Fe4PtPdNi2 in Cmmm by HSE03 -> density of states N(E) averaged over approximately EF ± 0.2 eV 0.474 states/eV per atom, spin polarisation near the Fermi level -57.72 %, largest local magnetic moment (spin contribution) 3.305 Bohr magnetons
Zn2Hg2SSe3 in R3m by HSE06 hybrid DFT -> calculated Eg 0.55 eV
TiVGe2 in Pmm2, (100) biaxial strain, ε = +3% by r2SCAN meta-GGA -> atomic volume 15.6 Å^3/atom
ZnAl2GeO6 in P-6m2 by DFT (PBEsol) -> atomic volume 10.4 Å^3/atom